Computed values

[r2SCAN+rVV10//rev-vdW-DF2] sublimation Hf2(acac)2(OiPr)6(s) → Hf2(acac)2(OiPr)6(g), molecular lattice, sp. gr. P-1, primitive-cell Z = 1, hypothetical packing borrowed from the Zr congener (remark: the same calculation in rev-vdW-DF2 missed its lab check on differences between like compounds): static sublimation energy (no vibrations) = 174.7 kJ/mol, sublimation enthalpy at 298 K = 172.5 kJ/mol
[rev-vdW-DF2] solid phase of Mn(C11H12N)(CO)3, 2 formula units per primitive cell of the P-1 molecular crystal (remark: this method missed its lab check on differences between like compounds; this functional's sublimation energies depend on the pseudopotentials): static sublimation energy (no vibrations) = 116.7 kJ/mol, sublimation enthalpy at 298 K = 111.6 kJ/mol, energy to separate the crystal into unrelaxed molecules = 118.7 kJ/mol, energy change of a free molecule on relaxing from its shape in the crystal = -2.0 kJ/mol
[rev-vdW-DF2] sublimation Os2(C5H4Me)2(CO)4(s) → Os2(C5H4Me)2(CO)4(g), hypothetical molecular crystal isostructural with its ruthenium counterpart, space group P21/c, 2 formula units per primitive cell (remark: this method missed its lab check on differences between like compounds; this functional's sublimation energies depend on the pseudopotentials): static sublimation energy (no vibrations) = 144.5 kJ/mol, sublimation enthalpy at 298 K = 139.5 kJ/mol, energy to separate the crystal into unrelaxed molecules = 151.2 kJ/mol, energy change of a free molecule on relaxing from its shape in the crystal = -6.7 kJ/mol
[r2SCAN+rVV10//rev-vdW-DF2] solid C12H36AsClN2Si4 (SMILES C[Si](C)(C)N([As](Cl)N([Si](C)(C)C)[Si](C)(C)C)[Si](C)(C)C), orthorhombic molecular crystal in Pbca with 8 formula units in the unit cell (remark: the same calculation in rev-vdW-DF2 missed its lab check on differences between like compounds): static sublimation energy (no vibrations) = 120.2 kJ/mol, sublimation enthalpy at 298 K (estimated as the static energy minus 2RT) = 115.2 kJ/mol
[r2SCAN+rVV10//rev-vdW-DF2] sublimation 1/2 Zn2(C7H21N2SSi2)2(Me)2(s) → ZnC8H24N2SSi2(g) (C7H21N2SSi2 has SMILES C[S+]([N-][Si](C)(C)C)[N-][Si](C)(C)C), 4 formula units per primitive cell of the P21/c molecular crystal (remark: the same calculation in rev-vdW-DF2 missed its lab check on differences between like compounds): static sublimation energy (no vibrations) = 122.2 kJ/mol, sublimation enthalpy at 298 K (estimated as the static energy minus 2RT) = 117.2 kJ/mol
[PBE0-D4//rev-vdW-DF2] volatilization of 2 formula units of crystalline CdBr2 as one Cd2Br4 molecule, layered structure, space group R-3m, 1 formula unit per primitive cell (remark: the same calculation in rev-vdW-DF2 missed its lab check on differences between like compounds; the volume may be wrong, to judge by measurements): static sublimation energy (no vibrations) = 253.6 kJ/mol, sublimation enthalpy at 298 K = 248.8 kJ/mol
[r2SCAN-D4//rev-vdW-DF2] solid Sc(C12H22NO2)3 (C12H22NO2 has SMILES CCC(C=C([O-])C(C)(C)C)=NCCOC), hypothetical molecular crystal isostructural with its erbium counterpart, space group P21/c, 4 formula units per primitive cell (remark: the same calculation in rev-vdW-DF2 missed its lab check on differences between like compounds): static sublimation energy (no vibrations) = 164.9 kJ/mol, sublimation enthalpy at 298 K (estimated as the static energy minus 2RT) = 159.9 kJ/mol, D4 dispersion part of the static sublimation energy = 123.6 kJ/mol
[PBE0-D4//rev-vdW-DF2] solid Ir(C10H16)(C5Me5) (C10H16 has SMILES CC1=C(C)C(C)C(C)=C1C), molecular crystal, space group Pbca, 8 formula units per primitive cell, hypothetical packing copied from the Rh analogue (remark: the same calculation in rev-vdW-DF2 missed its lab check on differences between like compounds): static sublimation energy (no vibrations) = 92.0 kJ/mol, sublimation enthalpy at 298 K (estimated as the static energy minus 2RT) = 87.1 kJ/mol, D4 dispersion part of the static sublimation energy = 107.1 kJ/mol